Calculated properties

A surface Ru atom (bonded to 9 Ru, and to 2 C of the adsorbate; 0.2 Å above the adsorbate-free surface's top heavy atom) beside reacted tricarbonyl(1,3-cyclohexadiene)ruthenium (split into C8H8O2Ru (on Ru) and CO (on Ru)) on uncovered (0001) face of ruthenium (coverage 0.99 per nm²) was studied in r2SCAN+rVV10 (remark: other products may be lower), where its shortest Ru–Ru bond length equals 2.67 angstrom, its upper end of the Ru–Ru bond-length range equals 2.82 angstrom, its shortest Ru–C bond length to the adsorbate equals 2.04 angstrom and its longest Ru–C bond length to the adsorbate equals 2.13 angstrom.